Computed values

hexagonal CsHfReN4 [P6_3]
functional: r²SCAN+rVV10
mean atomic volume: 21 A^3/atom

BaRu2Ga6 [I4/mmm]
functional: r²SCAN
rigidity modulus: 45 GPa
modulus of elasticity: 114 GPa

tetragonal KPt4Ga3 [P4/mmm]
functional: r²SCAN+rVV10
calculated band gap Eg: 0.0 eV

trigonal WAs2Te2 [P3m1]
functional: r²SCAN+rVV10
calculated band gap Eg: 0.8 eV

SrLa2Y2Al2SiO12 [I41/acd], (101) surface
functional: r²SCAN
surface formation energy: 1.6 J m⁻²

tetragonal Li2CdTiTe4 [I-42m], neutral V_Cd defect
functional: r²SCAN+rVV10
ΔM_tot per vacancy: 1.7 μ_B

monoclinic Sb15IF48 [Cm], (100) surface plane
functional: r²SCAN+rVV10
surface formation energy: 0.2 J m⁻²

orthorhombic K3CuSnSi3 [Pmn2_1]
functional: r²SCAN
magnetic moment: 0.0 μ_B/atom